With RPBE on rescaled rev-vdW-DF2 geometries, we obtain for interstitial H in the subsurface of Si/Ti-terminated TiSi(210) (axes b < c < a, 1.0 H atoms/nm², most stable site up to 2.15 Å deep) (remark: the same calculation in rev-vdW-DF2 missed its lab check on pure metals) an energy change per hydrogen atom absorbed from H$_{2}$ gas (negative if energy is released) of 0.04 eV and an energy relative to adsorbed H of 0.13 eV.